DFT results

r2SCAN+rVV10//rev-vdW-DF2 gives N2H4(ads) on Ru(0001) at a preadsorbed dmpd coverage of 1.3 nm⁻² (1.59 nm² cell, dmpd: 2,4-dimethylpentadienyl) (remark: the same calculation in rev-vdW-DF2 missed its lab check on clean surfaces) an adsorption energy E_ads (negative = bound) of -1.56 eV.